Computed values

formula & method & elastic energy E_el of the magnetic film plus cap [J m⁻²] \\
\hline
Ru/Co3/Cu2 stack & PBEsol & 2.04 \\